InAl7N8 [Cm], Fe interstitial (Fe_i), chemically ordered alloy
functional: G₀W₀@r²SCAN + r²SCAN relaxation energies
remark: a lower state may be missing; less sure for a partly filled d or f shell; an unsure finite-size correction; the host's gap may be too narrow; not converged with the cell's size; not checked against measurements
(2+/3+) triple donor level above the valence band: 0.81 eV

baddeleyite-type hafnium oxide, Re on the Hf site (Re_Hf), total spin moment of 0 μB in the -3 charge state and 1 μB in the -4 charge state, with a metastable structure in the -3 charge state
functional: r2SCAN meta-GGA
remark: one charge is never the lowest (negative U); a lower electronic state was found; this method missed its lab check
(4-/3-) transition level above the valence band: 3.48 eV
(4-/3-) transition level below the conduction band: 1.11 eV

β-silicon nitride, Ir interstitial (Ir_i), minimum-energy configuration at every charge state
functional: r2SCAN meta-GGA
remark: not checked against measurements
(-/0) acceptor level above the valence band: 2.55 eV
dε(0/-1)/dP, referenced to the VBM: 2 meV/GPa
pressure coefficient of E_C − ε(0/-1): 12 meV/GPa

wurtzite BeO [P63mc], Ta on Be's site
functional: DD-RSH-CAM
remark: spin-orbit coupling matters here, and is left out; less sure for a partly filled d or f shell; a charge may not be stable; an unsure finite-size correction; the host's gap may be too wide
(5-/4-) transition level above the valence band: 11.38 eV
(5-/4-) transition level below the conduction band: 0.29 eV

zinc blende boron nitride, boron–nitrogen divacancy (Vac_B–Vac_N), minimum-energy configuration at every charge state
functional: r2SCAN meta-GGA
remark: not checked against measurements
(-/0) acceptor level above the valence band: 1.58 eV
dε(0/-1)/dP, referenced to the VBM: -30 meV/GPa
pressure coefficient of E_C − ε(0/-1): 33 meV/GPa

2H-tungsten diselenide, Cl interstitial (Cl_i)
functional: r²SCAN+rVV10 with HSE06 band edges
remark: a lower state may be missing
(-/+) transition level above the valence band: 0.23 eV
(-/+) transition level below the conduction band: 1.27 eV

silicon, substitutional Y atom (Y_Si), minimum-energy configuration at every charge state
functional: HSEsol
(-/0) acceptor level above the valence band: 0.45 eV
dε(0/-1)/dP, referenced to the VBM: -5 meV/GPa
pressure coefficient of E_C − ε(0/-1): -12 meV/GPa

diamond-cubic Ge [Fd-3m], Ba on Ge's site
functional: G₀W₀@r²SCAN + r²SCAN relaxation energies
remark: an unsure finite-size correction; not converged with the cell's size; spin-orbit coupling matters here, and is left out; a charge may not be stable; not checked against measurements
(-/0) acceptor level above the valence band: 0.46 eV

2H-WS2 [P63/mmc], Ru on W's site
functional: DD-RSH-CAM
remark: less sure for a partly filled d or f shell
(0/+) donor level above the valence band: 0.35 eV
(0/+) donor level below the conduction band: 1.26 eV

bixbyite yttrium oxide, P on the O site (P_O)
functional: HSE06 hybrid DFT
remark: an unsure finite-size correction; the host's gap may be too narrow; not checked against measurements
(+/5+) transition level above the valence band: 2.48 eV
(+/5+) transition level below the conduction band: 3.17 eV

Mo-substitutional P in freestanding ML 2H-MoTe2
functional: r²SCAN+rVV10 with spin–orbit coupling
remark: such values missed their lab check
(0/+) donor level above the valence band: -0.05 eV
(0/+) donor level below the conduction band: 1.09 eV
defect level ε(+1/0) with respect to the vacuum level: -4.99 eV
(-/0) acceptor level above the valence band: 0.61 eV
(-/0) acceptor level below the conduction band: 0.43 eV
defect level ε(0/-1) with respect to the vacuum level: -4.34 eV

Sn interstitial in carbon-doped oxide (SiCOH) with CH3:Si = 2:3, mean over the most stable site of each cell
functional: HSE06 on r²SCAN geometries
remark: not checked against measurements; the glass is a bond-switching model
(+/2+) double donor level above the valence band: 2.53 eV
(0/+) donor level above the valence band: 3.47 eV